We ran DD-PBE0 on HSE06 geometries on Ca on Al's site next to Zr on Al's site in alpha-Al2O3 in R-3c (charge -1, spin 1/2, about C3 symmetry, nucleus: O with 3 Al at 1.82 to 1.97 Å and 1 Zr at 2.08 Å, 2.08 Å from the atom with the most spin, mean of 3 alike) (remark: the sign means little, as η is near 1) and found that its ¹⁷O quadrupole coupling constant is 2.71 MHz. We ran r²SCAN on HSE06 geometries on the Li–Ge complex (Li_{i}–Ge_{Si}) in α-quartz SiO2 (charge 0, spin 1/2, about C1 symmetry, nucleus: O with 1 Si at 1.60 Å and 1 Ge at 1.78 Å, 1.78 Å from the atom with the most spin) (remark: this charge is never the stable one) and found that its ¹⁷O quadrupole coupling constant is -5.50 MHz and its N↑ − N↓ in the atom's Voronoi cell is 0.069 electrons. When La on Zr's site next to Si on Zr's site in monoclinic ZrO2 in P21/c (charge 0, spin 1/2, about C1 symmetry, nucleus: O with 1 Si at 1.69 Å, 1 Zr at 2.20 Å and 1 La at 2.55 Å, 2.13 Å from the atom with the most spin) is calculated with r²SCAN on HSE06 geometries (remark: a lower, rearranged state exists), the ¹⁷O quadrupole coupling constant is 4.97 MHz and the N↑ − N↓ in the atom's Voronoi cell is 0.262 electrons. When the N–Mg complex (N_{O}–Mg_{Ga}) in monoclinic Ga2O3 (charge +3, spin 1/2, on the O site with 3 Ga at a mean 1.91 Å and the Ga site with 6 O at a mean 2.00 Å, about C1 symmetry, nucleus: O with 1 N at 1.34 Å, 1 Ga at 1.98 Å and 1 Mg at 2.17 Å, 1.34 Å from the atom with the most spin) is calculated with r²SCAN on HSE06 geometries, the ¹⁷O quadrupole coupling constant is -12.5 MHz and the N↑ − N↓ in the atom's Voronoi cell is 0.147 electrons. We ran r²SCAN on HSE06 geometries on Tc at the Hf position in monoclinic HfO2 (charge -1, spin 1, about C1 symmetry, nucleus: O with 3 Hf at 2.08 to 2.13 Å, 2.66 Å from the atom with the most spin) and found that its ¹⁷O quadrupole coupling constant is 1.48 MHz and its N↑ − N↓ in the atom's Voronoi cell is 0.046 electrons. When the N–F complex (N_{O}–F_{O}) in zircon-type HfSiO4 (charge -1, spin 1/2, about Cs symmetry, nucleus: O with 1 Si at 1.65 Å and 2 Hf at 2.08 to 2.25 Å, 1.65 Å from the atom with the most spin, mean of 2 alike) is calculated with PBEsol on HSE06 geometries (remark: this charge is never the stable one; the sign means little, as η is near 1), the ¹⁷O quadrupole coupling constant is 2.48 MHz. When the Y–Y complex (Y_{Ti}–Y_{Ti}) in anatase TiO2 in I41/amd (charge -1, spin 1/2, about C1 symmetry, nucleus: O with 3 Ti at 1.91 to 1.99 Å, 2.6 Å from the atom with the most spin) is calculated with PBEsol on HSE06 geometries (remark: the sign means little, as η is near 1), the ¹⁷O quadrupole coupling constant is 1.20 MHz. When the vacancy–La complex (V_{O}–La_{Hf}) in ordered Hf0.5Zr0.5O2 in Pc (polar orthorhombic phase, Hf and Zr in alternate (001) planes, charge -2, spin 1/2, on the O site with 2 Hf and 1 Zr at a mean 2.11 Å, about C1 symmetry, nucleus: O with 2 Hf at 2.12 to 2.23 Å and 2 Zr at 2.17 to 2.19 Å, 2.19 Å from the atom with the most spin) is calculated with r²SCAN on HSE06 geometries, the ¹⁷O quadrupole coupling constant is 1.00 MHz and the N↑ − N↓ in the atom's Voronoi cell is 0.055 electrons. When the Ge–Al complex (Ge_{Y}–Al_{Y}) in cubic Y2O3 (charge 0, spin 1/2, on the Y site with 6 O at a mean 2.28 Å and the Y site with 6 O at a mean 2.28 Å, about C1 symmetry, nucleus: O with 3 Y at 2.16 to 2.23 Å, 2.63 Å from the atom with the most spin) is calculated with r²SCAN on HSE06 geometries (remark: this charge is never the stable one), the ¹⁷O quadrupole coupling constant is -2.06 MHz and the N↑ − N↓ in the atom's Voronoi cell is 0.076 electrons. When Mn at the Ti position in tetragonal SrTiO3 (charge 0, spin 3/2, about C1 symmetry, nucleus: O with 1 Mn at 1.94 Å, 1 Ti at 1.94 Å and 3 Sr at 2.67 to 2.78 Å, 1.94 Å from the atom with the most spin) is calculated with r²SCAN on HSE06 geometries (remark: some of the distortion may be the host's own; its structure isn't quite that of the measured centre), the ¹⁷O quadrupole coupling constant is -3.71 MHz and the N↑ − N↓ in the atom's Voronoi cell is 0.021 electrons.